First-principles data

r2SCAN+rVV10 run on KNdGeS4 (P2_1), at T = 600 K finished: 50% thermal conductivity accumulation frequency at 100 nm grain size = 34 cm⁻¹, 90% thermal conductivity accumulation frequency at 100 nm grain size = 160 cm⁻¹
r²SCAN run on TiCr5Ga2 (P-4m2), at T = 300 K finished: 50% thermal conductivity accumulation frequency at 100 nm grain size = 120 cm⁻¹, 90% thermal conductivity accumulation frequency at 100 nm grain size = 212 cm⁻¹
r²SCAN run on O3-NaScO2 (R-3m), at 600 K finished: 50% thermal conductivity accumulation frequency at 100 nm grain size = 163 cm⁻¹, 90% thermal conductivity accumulation frequency at 100 nm grain size = 381 cm⁻¹
r²SCAN run on half-Heusler HfPdSn (F-43m), at T = 300 K finished: 50% thermal conductivity accumulation frequency at 100 nm grain size = 87 cm⁻¹, 90% thermal conductivity accumulation frequency at 100 nm grain size = 144 cm⁻¹
r²SCAN run on Nd2AlO3N (I4mm), at T = 600 K finished: 50% thermal conductivity accumulation frequency at 100 nm grain size = 119 cm⁻¹, 90% thermal conductivity accumulation frequency at 100 nm grain size = 495 cm⁻¹
r²SCAN run on Sr3Al2N4 (Pnna), at T = 600 K finished: 50% thermal conductivity accumulation frequency at 100 nm grain size = 110 cm⁻¹, 90% thermal conductivity accumulation frequency at 100 nm grain size = 463 cm⁻¹
r²SCAN run on Ca8P5Cl (I-4), at T = 600 K finished: 50% thermal conductivity accumulation frequency at 100 nm grain size = 66 cm⁻¹, 90% thermal conductivity accumulation frequency at 100 nm grain size = 231 cm⁻¹
r2SCAN+rVV10 run on Cu2MnSiTe4 (I-42m), at T = 300 K finished: 50% thermal conductivity accumulation frequency at 100 nm grain size = 44 cm⁻¹, 90% thermal conductivity accumulation frequency at 100 nm grain size = 96 cm⁻¹